[r2SCAN molecular dynamics] Si(100)(2×1) with H–Si–Si–H dimers after replacement of H by Br to a coverage of 1.7 × 10¹⁴ atoms/cm², recoil ejection of Br from the surface, PKA: outermost Br with 1 Br–Si bond to the surface, E_PKA = 4.947 eV, direction: outward normal, cell: 1.18 nm², temperature: 0 K, one trajectory: upward displacement of the Br atom at 16.19 fs = 0.54 Å, upward displacement of the Br atom at 33.79 fs = 1.06 Å, upward displacement of the Br atom at 53.59 fs = 1.54 Å, upward displacement of the Br atom at 77.79 fs = 2.01 Å, upward displacement of the Br atom at 110.79 fs = 2.52 Å
[r2SCAN molecular dynamics] initially bare monoclinic HfO2(-111), then modified (O replaced by 2 Br: 0.8 per nm²), recoil ejection of Br from the surface, PKA: Br with 2 Br–Hf bonds to the surface, depth from topmost atom: 0.20 Å, E_PKA = 5.881 eV, direction: outward normal, cell: 1.31 nm², temperature: 0 K, one trajectory (remark: the fragment may still share charge with the slab where its flight was stopped): upward displacement of the Br atom at 129.37 fs = 3.51 Å